[r2SCAN+rVV10] carbon-doped oxide (SiCOH) with two CH3 for every three Si (amorphous Si27C18O45H54 model), reaction Si-CH3 + NH3 → Si-NH2 + CH4 of one molecule with one Si-CH3 bond, at one 1.83 Å bond picked for a low product, with the attacked Si bonded to 3 O and 1 C, and the leaving C to 3 H and 1 Si at angles of 110°, 111° and 113° to the bond, at the transition state (remark: the glass is a bond-switching model): imaginary frequency (rest of the glass fixed) = 1346 cm^-1, Si(attacked)–C(leaving) distance = 2.27 Å, separation between the Si under attack and the incoming molecule's N = 1.82 Å, separation between the incoming molecule's N and the transferred H = 1.24 Å, C···H distance (leaving atom to transferred atom) = 1.47 Å